An O atom (bonded to 1 In, 2 Ga and 1 Zn; 3.31 Å from the defect) at an O vacancy (charge +2; the missing O was bonded to 1 In, 1 Ga and 1 Zn; nearest metals Zn at 1.7 Å, Ga at 1.9 Å, In at 2.3 Å, Ga at 3.5 Å and Ga at 3.8 Å) in amorphous In-Ga-Zn-O (In:Ga:Zn = 2:3:1) was studied in HSE06 on r²SCAN geometries (remark: such values missed their lab check; a learned potential made the glass), where its ¹⁷O NMR quadrupolar coupling parameter C_Q equals 2.55 MHz.

An O atom (bonded to 1 In and 2 Ga; 2.89 Å from the defect) at an O vacancy (charge 0; the missing O was bonded to 1 In and 2 Ga; nearest metals Ga at 1.4 Å, In at 2.0 Å, Ga at 2.7 Å, Ga at 2.9 Å and Ga at 3.3 Å) in amorphous indium gallium oxide with an atomic In:Ga ratio of 1:5 was studied in LAK on r²SCAN geometries (remark: such values missed their lab check; a learned potential made the glass), where its ¹⁷O NMR quadrupolar coupling parameter C_Q equals 4.62 MHz.

An O atom (bonded to 2 In and 1 Ga; 2.44 Å from the defect) at an O vacancy holding one H (charge -1; as H on metal; the missing O was bonded to 4 In; nearest metals In at 2.1 Å, In at 2.1 Å, In at 2.5 Å, In at 2.6 Å and In at 2.8 Å) in amorphous In-Ga-Zn oxide (In:Ga:Zn = 3:1:1) was studied in r2SCAN meta-GGA (remark: such values missed their lab check; a learned potential made the glass; it may ionize in a larger cell; metals trap two of the electrons, and in HSE06 such forms are almost never as stable as charge +1), where its ¹⁷O NMR quadrupolar coupling parameter C_Q equals 4.95 MHz and its EFG asymmetry parameter η equals 0.43.

Within HSE06 on r²SCAN geometries, an O atom (bonded to 1 In and 2 Ga; 3.62 Å from the defect) at interstitial H (charge +1; as a hydroxyl; nearest metals Ga at 2.4 Å, Ga at 2.6 Å, In at 2.6 Å, Zn at 2.8 Å and In at 3.3 Å) in amorphous In-Ga-Zn-O (In:Ga:Zn = 1:4:1) (remark: such values missed their lab check; a learned potential made the glass; includes a lasting rearrangement of the glass) is found to have a ¹⁷O NMR quadrupolar coupling parameter C_Q of 5.52 MHz.

Within LAK on r²SCAN geometries, an O atom (bonded to 2 In and 2 Zn; 3.35 Å from the defect) at interstitial H (charge +1; as a hydroxyl; nearest metals Ga at 2.5 Å, In at 2.7 Å, Ga at 2.9 Å, In at 3.1 Å and Zn at 3.1 Å) in non-crystalline InGaZnO4 formed by cooling at 3 kelvin per picosecond (remark: such values missed their lab check; a learned potential made the glass) is found to have a ¹⁷O NMR quadrupolar coupling parameter C_Q of -1.53 MHz.

Within LAK on r²SCAN geometries, an O atom (bonded to 1 In and 2 Ga; to 2 In and 1 Ga without the defect; 1.54 Å from the defect) at an O vacancy (charge +2; the missing O was bonded to 3 Ga; nearest metals Ga at 2.1 Å, Ga at 2.4 Å, Ga at 2.5 Å, In at 3.2 Å and Ga at 3.3 Å) in amorphous In-Ga oxide (In:Ga = 1:2) (remark: such values missed their lab check; a learned potential made the glass) is found to have a ¹⁷O NMR quadrupolar coupling parameter C_Q of 4.74 MHz.

Within r2SCAN meta-GGA, an O atom (bonded to 4 Zn at 1.91 to 2.03 Å) in amorphous Ga-Zn oxide (Ga:Zn = 1:5) (defect-free, quenched sample 3) (remark: such values missed their lab check; a learned potential made the glass; the sign means little, as η is near 1) is found to have a ¹⁷O NMR quadrupolar coupling parameter C_Q of 2.12 MHz and an EFG asymmetry parameter η of 0.96.

Within HSE06 on r²SCAN geometries, an O atom (bonded to 3 In and 1 Zn at 2.09 to 2.32 Å) in amorphous In-Ga-Zn-O (In:Ga:Zn = 3:2:1) (defect-free, quenched sample 4) (remark: such values missed their lab check; a learned potential made the glass; the sign means little, as η is near 1) is found to have a ¹⁷O NMR quadrupolar coupling parameter C_Q of 3.34 MHz.

Within HSE06 on r²SCAN geometries, an O atom (bonded to 3 Ga and 1 Zn; 3.31 Å from the defect) at an O vacancy (charge +2; the missing O was bonded to 2 Ga and 1 Zn; nearest metals Ga at 1.9 Å, Ga at 2.2 Å, Zn at 2.5 Å, Ga at 3.4 Å and Ga at 3.5 Å) in amorphous gallium zinc oxide with an atomic Ga:Zn ratio of 2:1 (remark: such values missed their lab check; a learned potential made the glass) is found to have a ¹⁷O NMR quadrupolar coupling parameter C_Q of 2.41 MHz.

An O atom (neighbours Ga at 1.94 Å (which has 3 O), Zn at 2.01 Å (4 O), Ga at 2.03 Å (4 O), Ga at 2.05 Å (5 O); 2.3 Å from the defect) at an O vacancy (charge 0; the missing O was bonded to 3 Ga; nearest metals Ga at 1.5 Å, Ga at 1.6 Å, Ga at 2.1 Å, Ga at 3.6 Å and Ga at 3.7 Å) in amorphous gallium zinc oxide with an atomic Ga:Zn ratio of 5:1 was studied in r2SCAN meta-GGA (remark: such values missed their lab check; a learned potential made the glass; the sign means little, as η is near 1), where its ¹⁷O NMR quadrupolar coupling parameter C_Q equals -1.98 MHz and its EFG asymmetry parameter η equals 0.83.

Within r2SCAN meta-GGA, an O atom (bonded to 4 Zn; to 1 Ga and 3 Zn without the defect; 3.96 Å from the defect) at interstitial H (charge -1; as a hydroxyl; nearest metals Ga at 2.3 Å, Ga at 2.5 Å, Ga at 2.5 Å, Zn at 3.0 Å and Zn at 3.5 Å) in amorphous gallium zinc oxide with an atomic Ga:Zn ratio of 1:2 (remark: such values missed their lab check; a learned potential made the glass; metals trap two of the electrons, and in HSE06 such forms are almost never as stable as charge +1) is found to have a ¹⁷O NMR quadrupolar coupling parameter C_Q of -0.84 MHz and an EFG asymmetry parameter η of 0.80.

Within LAK on r²SCAN geometries, an O atom (bonded to 2 In and 1 Ga; 3.19 Å from the defect) at interstitial H (charge -1; as H on metal; nearest metals Ga at 1.7 Å, In at 1.8 Å, Ga at 2.7 Å, In at 3.1 Å and Ga at 3.3 Å) in amorphous indium gallium oxide with an atomic In:Ga ratio of 1:1 (remark: such values missed their lab check; a learned potential made the glass; usually not the lowest form at this charge; includes a lasting rearrangement of the glass) is found to have a ¹⁷O NMR quadrupolar coupling parameter C_Q of 4.79 MHz.